Calculated properties

tantalum niobium vanadium oxide TaNbV₂O₁₀ in Pm
functional: r2SCAN
electron effective mass: 1.31 electron masses